First-principles data

Task: estimate the r2SCAN result for Y3InN4 (Pm-3m).
Answer: ρ_calc 6.37 g/cm³, energy of cohesion 5.66 eV per atom and N(EF) 0.005 per eV per atom